First-principles data

HSEsol predicts that a sheet of MoSSe (two layers, turned 180°, S over a hollow) (remark: doubtful) has an E$_{vac}$ − E$_{VBM}$ of 5.0 eV. PBE predicts that BaSrZrSnO$_{6}$ (space group Pmmm) (1 + 1 superlattice) has an average distance d$_{avg}$ from Sn to the 6 nearest atoms of 2.083 Å. GFN1-xTB (tight binding) predicts that zincblende SiGe (space group F$\bar{4}$3m) (1 + 1 superlattice) has a bulk modulus K of 76 GPa. HSE06@PBE predicts that a two-dimensional structure of calcium chloride CaCl$_{2}$ (two layers, turned 180°, Cl over Cl) has an E$_{vac}$ − E$_{VBM}$ of 9.1 eV. SevenNet-0 (machine-learned potential) gives Sn$_{4}$S$_{4}$SeTe$_{3}$ (space group Cm) a Voigt–Reuss–Hill shear modulus of 10.19 GPa, a Hill Young's modulus E$_{H}$ of 26.92 GPa, a Poisson's ratio (Voigt–Reuss–Hill average) of 0.321, a polycrystalline longitudinal elastic wave velocity v$_{l}$ of 2.729 km s⁻¹, a transverse sound velocity v$_{t}$ of the polycrystalline aggregate of 1.401 km s⁻¹ and a Debye temperature derived from elastic moduli of 153.1 K. PBE+D3(BJ) gives wurtzite AlAs (space group P6$_{3}$mc) a directionally averaged hole effective mass (harmonic mean) of 0.295 m0. r²SCAN predicts that B2 LiMg (space group Pm-3m) has a density of electronic states g(E) within roughly 0.4 eV on either side of the Fermi level of 0.382 states/eV per atom, a Voigt–Reuss–Hill shear modulus of 18.16 GPa, a Hill Young's modulus E$_{H}$ of 44.39 GPa, an elastic tensor component C$_{11}$ of 38.06 GPa, an elastic tensor component C$_{12}$ of 20.92 GPa and an elastic tensor component C$_{44}$ of 29.87 GPa. PET-OMat-S+D3(BJ) (machine-learned potential) gives a sheet of WSSe (two layers, parallel, Se over S) an interlayer binding energy of the bilayer of 0.393 J m⁻².